Formula & Case & Method & Remark & Arrhenius desorption energy E_des of the gaseous product, T = 250 °C [eV] & log10 of the first-order rate constant for desorption of the gaseous product in s⁻¹ at 250 °C \\
\hline
OH-terminated amorphous HfO2 (6.7 OH nm⁻²) & reaction O-H* + Hf(OiPr)4 → O-Hf(OiPr)3* + iPrOH (Hf(OiPr)4 = tetraisopropoxohafnium) at a full inhibitor layer of bis(dimethylamino)dimethylsilane (bound by SiMe2(NMe2)2 + H* → SiC4H12N* + C2H7N; 1.7 per nm²), 1.19 nm² cell, gas at 10 Pa & transition-state theory on rev-vdW-DF2//r2SCAN+rVV10 & not checked against measurements; a surface atom is drawn up, over an unknown barrier; one patch of a glass that a learned potential made; with estimated vibrations & 0.50 & 12.6 \\